{"compound": "CdSnO3", "space_group": "R-3c", "system": "(0001)-plane biaxial strain: -2%", "method": "SevenNet-0+D3(BJ) (machine-learned potential)", "energy relative to the unstrained cell [meV/atom]": 10.64, "mean in-plane stress, positive in tension [GPa]": -6.812}
{"compound": "vacancy-ordered double perovskite Rb2PtCl6", "space_group": "Fm-3m", "system": "+1% (001) biaxial strain, out-of-plane dimension fixed", "method": "DFT (r2SCAN)", "remark": "doubtful", "mean electron effective mass [electron masses]": 0.78}
{"compound": "SnF4", "space_group": "C2/c", "method": "HSE06+D3", "calculated band gap [eV]": 4.85}
{"compound": "BC2V6", "space_group": "R-3", "system": "(0001)-plane biaxial strain: -1%", "method": "SevenNet-0 (machine-learned potential)", "energy relative to the unstrained cell [meV/atom]": 1.641, "mean in-plane stress, positive in tension [GPa]": -2.511}